| crystal | system | functional | remark | reacting H-C distance at the transition state [Å] | reacting Ru-O distance at the transition state [Å] | reacting O-H distance at the transition state [Å] | reacting Ru-C distance at the transition state (shortest of 5) [Å] | reacting Ru-C distance at the transition state (longest of 5) [Å] |
|---|---|---|---|---|---|---|---|---|
| amorphous SiO2 with 4.1×10¹⁴ OH/cm² | reaction O-H* + Ru(EtCp)(dmpd) → O-Ru(EtCp)* + Hdmpd (Ru(EtCp)(dmpd) = (2,4-dimethylpentadienyl)(ethylcyclopentadienyl)ruthenium) at a full inhibitor layer of acetic acid (bound by AcOH + OH* → C2H3O2* + H2O; 3.4 per nm²), less one molecule per cell,, in-plane cell area 1.45 nm² | r2SCAN+rVV10 | one patch of a glass that a learned potential made; the slab has a lower form | 1.57 | 2.25 | 1.09 | 2.17 | 3.51 |